{"compound": "25.9°[111] (-9 16 -7)/(-1 1 0) ATGB in fcc Rh", "method": "DFT (r2SCAN)", "largest interstitial void radius (void center to nearest nucleus) [angstrom]": 2.19}